Computed values

Compound	Space group	Method	Result
Ca2LaTaSe6	R-3, No. 148	DFT (PBEsol)	hole conductivity effective mass (directional harmonic mean) 0.292 m0; Voigt–Reuss–Hill shear modulus 23.20 GPa; polycrystalline Young's modulus (Hill) 60.90 GPa; stiffness matrix element C11 82.51 GPa; stiffness matrix element C12 37.29 GPa
Ga2Al2As3Sb	Cmm2	HLE17	hole conductivity effective mass (directional harmonic mean) 0.156 m0